Simulation summary

At the r2SCAN meta-GGA level, the 99Ru Mössbauer parameters of Cr1 Mg1 Ru2 [P4/mmm] shows a chemical isomer shift of Ru relative to ruthenium metal of -0.11 mm/s, an e²qQ for Ru of 0.07 mm/s, a ruthenium electric field gradient (V_zz) of 0.89 ×10²¹ V/m² and an electric field gradient asymmetry η at the ruthenium nucleus of 0.00.
According to r2SCAN meta-GGA, Ba4 Zn1 [Pm3̄m] has a position of the reflectivity dip of 460 nm and a reflectivity at the bottom of the spectral dip of 46 %.